Computed values

formula  space group  system  method  result  lab value
CdSn2Br6  P-31m, #162  -  HSE06  calculated band gap 3.0 eV  -
H2VO3  C2/c, #15  (001)-layered antiferromagnetic order  r2SCAN+D3(BJ)  D_calc 3.398 g/cm^3  H2VO3 (duttonite, C2/c): density = 3.24 g/cm³
Hf4CoP  P4/mcc  -0.75% uniaxial strain along [001]  r2SCAN  cell volume per atom 18 Å3/atom  -
MoCr4Hf2Ta  Pmmm, #47  -  N12  cell volume per atom 15 Å3/atom  -